hydrolytic Si–N scission by the acid H₃O⁺(aq) in a SiF₃-NHSiH₃ cluster representing silicon nitride, with 3 extra explicit water molecules and 1 M etchant, via an associative route
functional: ωB97M-V/SMD//B3LYP-D4
remark: this method missed its lab check
ΔG of the product complex vs. separated reactants (25 °C): -24.8 kJ/mol

(-111)-oriented monoclinic ZrO₂ after surface hydroxylation (4.5 × 10¹⁴ OH/cm² in bridging sites), surface O atom (bonded to 3 Zr, and to Hf of the adsorbate; 1.0 Å below the adsorbate-free surface's top heavy atom) beside intact adsorbed Hf(OMe)4, at a coverage of 0.75/nm²
functional: HSE06 ΔSCF on r2SCAN+rVV10 geometries
remark: its lab check passed, but had no case like this; a bond of the surface opens
BE(O 1s) relative to E_vac of the surface prior to adsorption (single-line experimental calibration): 534.82 eV
binding energy offset of the oxygen 1s photoemission peak from the substrate's own peak: 0.19 eV

sinoite (disilicon dinitride oxide), P-P pair (PSi–PSi), charge -1, spin 1/2, about C1 symmetry, nucleus: O with 2 Si at 1.62 Å, 3.16 Å from the atom with the most spin
functional: hybrid DFT (HSE06)
remark: this charge is never the stable one
isotropic ¹⁷O hyperfine constant A_iso: -15.3 MHz
uniaxial hyperfine constant b of the oxygen-17 nucleus (A∥ = a + 2b): -3.48 MHz
eQV_zz/h at the ¹⁷O nucleus: -5.54 MHz
EFG asymmetry parameter η: 0.27
integrated spin magnetization in the atom's Voronoi volume: 0.038 electrons
spin-up minus spin-down s occupation in the atom's PAW sphere: 0.002 electrons

Mn substituting for Al at the Σ7 (321)[-111] symmetric tilt grain boundary in CsCl-type NiAl, 3.26 solute atoms per nm²
functional: DFT (LDA)
Mn solute magnetic moment: 3.33 μB

amorphous oxide of In and Zn in the atomic ratio 1:2, O atom (bonded to 2 In and 2 Zn; 3.60 Å from the defect) at interstitial H (charge +1; as a hydroxyl; nearest metals Zn at 2.4 Å, Zn at 2.4 Å, Zn at 2.5 Å, Zn at 2.6 Å and In at 2.8 Å)
functional: HSE06 on r2SCAN geometries
remark: such values missed their lab check; a learned potential made the glass
¹⁷O QCC (C_Q): -1.81 MHz

monolayer MoS₂ capped with amorphous Al₂O₃, Al atom (bonded to 3 O at 1.68 to 1.81 Å and 1 S at 2.41 Å; bonded to the added S; 2.0 Å into the amorphous Al2O3 from the interface) at S on O's site (charge +2; 0.6 Å into the amorphous Al2O3 from the interface) in a stack
functional: HSE06 ΔSCF on HSE06+D3(BJ) geometries
remark: atoms' shifts narrowly missed their lab check; one small model of the interface; includes a wider rearrangement of the stack; atoms move off their sites; the frozen core made Al's shifts 12% off in test molecules
XPS binding-energy shift of Al 2p from the same atom's defect-free value: 0.97 eV

surface step H₂O* + Cl* → HCl* + OH* on the Al/Cu-terminated (101) surface of θ-CuAl₂
functional: harmonic transition-state theory on optB88-vdW//rev-vdW-DF2
remark: the same calculation in rev-vdW-DF2 missed its lab check on barriers
200 °C forward rate constant per site at unit coverages, log10(k/s⁻¹): 7.7
300 °C forward rate constant per site at unit coverages, log10(k/s⁻¹): 8.6
400 °C forward rate constant per site at unit coverages, log10(k/s⁻¹): 9.2
log10 of the reverse rate constant in s⁻¹ at 300 °C, per site at unit coverages: 12.1

amorphous oxide of Ga and Zn in the atomic ratio 2:1, Ga atom (bonded to 4 O; 3.68 Å from the defect) at an O vacancy (charge +2; the missing O was bonded to 2 Ga and 1 Zn; nearest metals Ga at 1.9 Å, Ga at 2.1 Å, Zn at 2.5 Å, Ga at 3.4 Å and Ga at 3.5 Å)
functional: DFT (r2SCAN)
remark: not checked against measurements; a learned potential made the glass; without the cell's charged background, about 0.2 eV higher per unit of positive charge; with the core hole its sign may differ
Ga 1s binding energy shift in the initial-state approximation, relative to the Ga mean in the pristine film: 0.38 eV
defect-induced initial-state shift in the Ga 1s binding energy of the same atom: 0.63 eV

Cu (Fm-3m), Mn-Ti pair (Mn on Cu's site and Ti on Cu's site), 108-site supercell
functional: DFT (r2SCAN)
remark: this method missed its lab check on indium's pairs in Cu and Ag
binding energy (most stable structure identified, positive for attraction and negative for repulsion): 0.039 eV

cubic indium arsenide (#216), In-site Mo (MoIn), 300 K, defect conc. 1E20/cm3, q = +1, 2 unpaired e⁻, relaxation-time approx., excl. free-carrier scattering
functional: r2SCAN + T-matrix and Boltzmann transport
remark: this method missed its lab check on dopants that give free carriers; the defect's scattering is probably a little low; leaves out scattering by the defect's spin or reorientation; the host's gap nearly or wholly closes in this functional
ν at 50% cumulative κL: 1.0 THz
Λph at 50% cumulative κph: 380 nm

ClF₃ on Ge(100)-(2×1) where every dimer carries one OH on one atom and one H on the other, the OH always on the same side of the row, molecular adsorbate, areal density 0.78 nm⁻²
functional: HSE06-D3//r2SCAN+rVV10
remark: not checked against measurements; at best metastable, as a reacted form is lower in r2SCAN+rVV10
adsorption energy E_ads (negative = exothermic): -0.61 eV

HZO (#7), Ti-Al pair (TiHf–AlZr), polar orthorhombic phase, Hf and Zr in alternate (001) planes, charge -2, spin 1/2, about C1 symmetry, nucleus: O with 1 Ti at 2.02 Å and 2 Zr at 2.03 to 2.15 Å, 2.02 Å from the atom with the most spin
functional: hybrid DFT (HSE06)
isotropic ¹⁷O hyperfine constant A_iso: 3.59 MHz
uniaxial hyperfine constant b of the oxygen-17 nucleus (A∥ = a + 2b): -0.91 MHz
eQV_zz/h at the ¹⁷O nucleus: 1.64 MHz
EFG asymmetry parameter η: 0.62
integrated spin magnetization in the atom's Voronoi volume: 0.003 electrons
spin-up minus spin-down s occupation in the atom's PAW sphere: -0.001 electrons

hydroxylated ZnO(10-10) surface of wurtzite with 3.0 terminal OH, 3.0 bridging OH and 3.0 H₂O molecules per nm², In atom (in C2H6In; bonded to 2 C, and to 2 O of the surface) of the adsorbed product of the step O-H* + InMe3 → O-InMe2* + CH4, at a coverage of 0.75/nm²
functional: r2SCAN on r2SCAN+rVV10 geometries
remark: the product may have lower forms
Q_Bader of In (ground state): 1.42 e
q_Bader(In) with the core hole (hole charge included): 1.82 e
change in adsorbate Bader electron population from the ground state to the core-hole state (overestimates electron transfer): 0.22

amorphous HfO2 with 6.7 OH per nm², then modified (added HCl: 3.3 per nm²), recoil ejection of HfCl(OH2) from the surface, kick along the outward normal to the group fragment of 1 Hf, 1 Cl, 1 O and 2 H as a whole, which has 5 Hf-O bonds to the surface and whose Hf lies 2.37 Å below the highest atom, 1.19 nm² cell at 0 K
functional: r2SCAN molecular dynamics
remark: not checked against measurements; a learned potential made the glass
outward translational energy of desorbed HfCl(OH)₃(OH₂) (estimated, 17.02 eV recoil): 4.54 eV
outward translational energy of desorbed HfCl(OH)₃(OH₂) (estimated, 28.36 eV recoil): 12.74 eV

bimolecular gas-phase abstraction step Br + Si(OCH₃)₄ → Si(OCH₂)(OCH₃)₃ + HBr
functional: ωB97X-D3(BJ)
interatomic distance R(Br-H) of the newly created bond in the second product: 1.42 Å
Mayer bond order (MBO) of the newly formed Br–H bond in the second product: 0.99
Hirshfeld charge of the bromine atom in the second product: -0.10 e

SiO₂(101) (α-cristobalite, 4.9 single silanols/nm²), band of the symmetric B-Cl stretch of Cl bonded to B (mixed with the skeletal bend at B bonded to two Cl and O; motion of the slab's own bonds; one mode per cell) at the reacting site after the step O-H* + BCl3 → O-BCl2* + HCl, supercell cross-section 1.6 nm²
functional: DFT-PBEsol
remark: the product may have lower forms
average interatomic distance in the bonds that stretch: 1.757 Å

amorphous InGaZnO₄ cooled from the melt at 3 K/ps, O atom (bonded to 2 In, 1 Ga and 1 Zn; 3.62 Å from the defect) at an O vacancy (charge +2; the missing O was bonded to 2 In, 1 Ga and 1 Zn; nearest metals Zn at 2.3 Å, Ga at 2.3 Å, In at 2.4 Å, In at 2.4 Å and Zn at 3.7 Å)
functional: HSE06 on r2SCAN geometries
remark: such values missed their lab check; a learned potential made the glass; the sign means little, as η is near 1
¹⁷O QCC (C_Q): 1.65 MHz

H-covered InN(000-1), reaction AlCl3(g) + H* → AlCl2* + HCl(g) (exchange with a surface group; the molecule's Cl atom bonds to the surface group's H atom, and the rest of the molecule stays on the surface) at a surface N atom, H on three top atoms in four, 1.30 nm² cell
functional: r2SCAN+rVV10
remark: not checked against measurements
energy barrier measured from the adsorbed state: 3.00 eV
transition-state energy relative to the separated reactants: -0.79 eV
activation energy of the reverse reaction starting from an intermediate: 0.59 eV
max(Ej − Ei) over all states i and later states j of the reaction path, including the desorbed state: 3.28 eV

BN (F4̄3m), B-site Cu, charge -1, spin 1/2, about Cs symmetry, nucleus: Cu with 4 N at 1.81 to 1.82 Å, part of the defect and with the most spin
functional: hybrid DFT (HSE06)
remark: transition-metal guests' couplings missed their lab check; much of the isotropic part may be the PAW potential's error; the orbital term is left out, and may be large
⁶³Cu principal hyperfine coupling constant (smallest in magnitude): -13.6 MHz
⁶³Cu principal hyperfine coupling constant (intermediate in magnitude): -20.6 MHz
⁶³Cu hyperfine A-tensor eigenvalue with the largest absolute value: -538 MHz
core-polarization contribution to the isotropic hyperfine coupling constant of ⁶³Cu: -165 MHz

bare GaSb(110), etch step Cl2(g) → Cl (on 1 Ga) + Cl (on 1 Sb) (Cl2 breaking its Cl-Cl bond), 1.58 nm² cell
functional: r2SCAN+rVV10
ΔE_ZPE for forming the product from the separated reactants: 0.02 eV

wurtzite gallium nitride (#186), Ca-As pair (CaGa–AsN), minimum-energy configuration at every charge state
functional: hybrid DFT (HSE06)
remark: not checked against measurements
(2+/1+) CTL above the VBM: 0.54 eV
pressure coefficient of ε(+2/+1) − EV: 5 meV/GPa
pressure derivative of the (+2/+1) level depth below the conduction-band minimum: 33 meV/GPa

amorphous In-Ga-Zn oxide (In:Ga:Zn = 3:1:1), O atom (bonded to 2 In and 1 Ga; 2.80 Å from the defect) at an O vacancy with one H 2.9 Å away (charge -1; as H on metal; the missing O was bonded to 2 In, 1 Ga and 1 Zn; the metals nearest to the vacant site are Ga at 1.4 Å, In at 2.0 Å, In at 2.2 Å, Zn at 2.4 Å and Ga at 3.2 Å)
functional: LAK on r2SCAN geometries
remark: such values missed their lab check; a learned potential made the glass; the structure isn't a minimum in HSE06; it may ionize in a larger cell; metals trap two of the electrons, and in HSE06 such forms are almost never as stable as charge +1
¹⁷O QCC (C_Q): 4.82 MHz

O vacancy near the HfO₂/Ga-terminated GaAs(001) interface, 1.1 Å into the amorphous HfO2 from interface 2, the lower cation-terminated (001) face of GaAs against HfO2, at a site bonded to 1 Ga + 2 Hf
functional: hybrid DFT (HSE06)
remark: one site in one model; shallow levels aren't counted; includes a wider rearrangement of the stack; the defect moves or rebonds away from this site; a lower structure may be missing
thermodynamically stable charge state for all Fermi levels in the GaAs gap: 2 e

RhCl(CO)₂ on the Al/Rh-terminated (110) surface of RhAl at an initial Cl coverage of 5.9 atoms nm⁻², cell cross-section 1.01 nm^2
functional: RPBE//rev-vdW-DF2
remark: the same calculation in rev-vdW-DF2 missed its lab check on clean surfaces; an adsorbed state may be short-lived
E_ads (negative if bound): -0.21 eV

an α-In2Se3-type monolayer of Al2S2Se (S-Al-Se-Al-S from the bottom), relaxed from a polar start, fourfold metal below and sixfold above
functional: r2SCAN+rVV10
remark: not checked against measurements; another form is lower than the polar one
thickness d (outermost atomic plane to outermost atomic plane): 5.99 Å
signed height of the middle anion over the average metal z: 0.331 Å
out-of-plane 2D polarisation (positive upwards): -19.16 pC/m
vacuum-to-vacuum electrostatic potential step (top minus bottom): -2.164 V

adsorbate-free Ta(110) surface, ordered monolayer of the thiol C11H22S (R-SH → RS* + ½ H2, R = undec-10-enyl)
functional: r2SCAN+rVV10 on rev-vdW-DF2 geometries
remark: not checked against measurements; a small difference, which magnifies errors
reaction energy ΔEr per molecule inserted into the monolayer (from 3.72 to 4.35 molecules/nm², negative if downhill): -3.6 eV
reaction energy ΔEr per molecule inserted into the monolayer (from 4.35 to 5.21 molecules/nm², negative if downhill): -3.0 eV

ruthenium monosilicide (#221), interstitial Pd diffusion
functional: DFT (r2SCAN)
remark: not checked against measurements
activation energy for migration in three dimensions: 0.54 eV
transition-state solution energy of Pd, highest saddle, vs. elemental bulk Pd: 8.07 eV
relative energy of the true interstitial configuration, referenced to the most stable configuration with the atom on a host site: 0.54 eV
activation energy for migration as a true interstitial, with no stop on a host atom's site: 0.06 eV

fluorinated α-Al2O3(0001), with 10.2 F per nm², reaction Al(Me2amd)3* → Al vacancy + Al(Me2amd)3(g) (Me2amd = N,N'-dimethylacetamidinate) at a top Al atom (originally bonded to 3 F and 3 O), in a rebuilt form of the surface, 1.37 nm² cell
functional: HSE06-D3(BJ)//r2SCAN+rVV10
remark: not checked against measurements; a state may be metastable; the surface has many rebuilt forms, and lower ones may exist
etch product desorption energy: 5.93 eV

ZrSiO4 (I41/amd), La on Zr's site next to La on Zr's site, charge -1, spin 1/2, about Cs symmetry, nucleus: O with 1 Si at 1.60 Å and 2 La at 2.32 to 2.38 Å, 2.9 Å from the atom with the most spin
functional: r2SCAN on HSE06 geometries
eQV_zz/h at the ¹⁷O nucleus: 2.43 MHz
integrated spin magnetization in the atom's Voronoi volume: 0.136 electrons

bilayer of GaSe-type Ga2SSe (S-Ga-Ga-Se from the bottom) on GaS in AbbA BaaB stacking, stacking sequence read from the bottom up, capital letters denote anions, lattice-matched by strain
functional: rev-vdW-DF2
remark: not checked against measurements
electrostatic potential offset between vacuum plateaus (top minus bottom): 250.2 mV
interlayer shear mode of rigid layers: 14.7 1/cm
out-of-plane rigid-layer mode frequency: 29.6 1/cm

Au diffusion along the Rh(111)/Al-terminated α-Al₂O₃(0001) coincidence interface, near-coincidence 3:1 cell, rotated through 30°, Al₂O₃ layer under -2.2% and -2.2% in-plane strain
functional: DFT-PBEsol
remark: the same calculation in r2SCAN missed its lab check; an idealized interface; the cell's two interfaces act on each other across the thin layer
Em(Au_Rh–V_Rh) along [-101]: 1.85 eV
Em(Au_Rh–V_Rh) along [1-21]: 1.85 eV

amorphous oxide of Ga and Zn in the atomic ratio 5:1, O atom (neighbours Ga at 1.80 Å (which has 4 O), Ga at 1.84 Å (3 O); 2.34 Å from the defect) at an O vacancy (charge 0; the missing O was bonded to 3 Ga; nearest metals Ga at 1.2 Å, Ga at 1.7 Å, Ga at 2.6 Å, Ga at 3.1 Å and Ga at 3.1 Å)
functional: LAK on r2SCAN geometries
remark: such values missed their lab check; a learned potential made the glass; includes a lasting rearrangement of the glass
¹⁷O QCC (C_Q): 4.98 MHz
EFG asymmetry parameter η: 0.79